First-principles data

We ran r²SCAN+rVV10 on Mg₂Sc₂Te₅ (P6₃/mmc, #194) (element: Te) and found that its surface tellurium vacancy formation energy is 3.46 eV.
We ran r²SCAN+D4 on Y₂GeTe₄ (R3̄m, #166) (element: Te) and found that its surface tellurium vacancy formation energy is 3.62 eV.
We ran r²SCAN+D4 on ThTe₂ (P3̄m1, #164) (element: Te) and found that its surface tellurium vacancy formation energy is 4.11 eV.
When CaLu₂ZrTe₆ (C2/m, #12) is calculated with r²SCAN+rVV10, the surface tellurium vacancy formation energy is 3.06 eV.
When Th₂SiTe₂ (P3̄m1, #164) (element: Te) is calculated with r²SCAN+D4, the surface tellurium vacancy formation energy is 2.65 eV.
When AlTe (P6₃/mmc, #194) (element: Te) is calculated with r²SCAN+rVV10, the surface tellurium vacancy formation energy is 3.26 eV.
When SrEr₂Te₄ (Pnma, #62) is calculated with r²SCAN+rVV10, the surface tellurium vacancy formation energy is 3.92 eV.